Y6Cu2S in P21/c / r²SCAN / states at the Fermi level per eV per atom of its element (Y 4d) 0.95 / states at the Fermi level per eV per atom of its element (Cu 3d) 0.077 / states at the Fermi level per eV per atom of its element (S 3p) 0.037
Y2PtSi in Amm2 / r²SCAN / colour CIELAB (L*) 77 / colour CIELAB (a*) -1 / colour CIELAB (b*) 4 / colour CIELAB (C*) 4